DFT results

According to optB86b-vdW on r2SCAN geometries, substitutional lanthanum in Cu (copper) in Fm-3m, No. 225 (remark: not checked against measurements) has a heat of solution of La from bulk lanthanum of 1.77 eV.
At the DD-PBE0 on r2SCAN geometries level, an interstitial Mn atom in OSG (SiCOH) with two methyl groups per three Si atoms (charge state 0, averaged over the lowest-energy site in each cell) (remark: not checked against measurements; the glass is a bond-switching model) shows a solution energy (atomic Mn reference) of -0.45 eV.